Computed values

crystal  space group  functional  result
Ni6CuGa  P4/mmm, No. 123  r²SCAN  mean atomic volume 10.9 Å^3/atom
In3O4  P2_1/c, No. 14  r²SCAN  mean atomic volume 14.8 Å^3/atom
FeCoAl2  Imma, No. 74  r²SCAN  heat of formation -0.37 eV atom⁻¹
WMn2B2  Amm2, No. 38  r²SCAN  mean atomic volume 10.2 Å^3/atom